First-principles data

MACE-MPA-0 (machine-learned potential) predicts that a vanadium-on-Zr substitution in cubic CeZrNi4 intermetallic (F-43m) (1 in 4) has a substitutional energy of 0.74 eV.

GGA-PBE predicts that the Se_Cl defect (site 2 of 4) in monoclinic BaMgF2Cl2 (Cm) (1 in 8) has a substitutional energy of 3.01 eV.

SevenNet-0 (machine-learned potential) predicts that the Al_Hg defect in rhombohedral cadmium mercury telluride CdHgTe2 (R3m) (1 in 7) has a substitutional energy of -0.64 eV.

PET-OMAD-S (machine-learned potential) gives Na substituting for Li in LiH (Fm-3m) (1 in 27) a substitutional energy of 0.96 eV.

GGA-PBE gives the Cd_Tl defect in tetragonal CsTlClBr (P4mm) (1 in 8) (remark: doubtful) a substitutional energy of 1.43 eV.

PET-OMat-S+D3(BJ) (machine-learned potential) predicts that the Cl_Se defect (4-fold site) in rhombohedral K3SbSe4 (potassium tetraselenoantimonate) (R3c) (1 in 16) has a substitutional energy of -1.46 eV.

GGA-PBEsol predicts that Ga substituting for Pb in SnPbS2 (P4/mmm) (1 in 8) (remark: doubtful) has a substitutional energy of 0.62 eV.

GGA-PBE gives the Bi_Pb defect (site 1 of 3) in monoclinic Pb3Sn2S2Se3 (Cm) (1 in 9) (remark: doubtful: it includes the strain energy of another functional's geometry) a substitutional energy of 0.89 eV.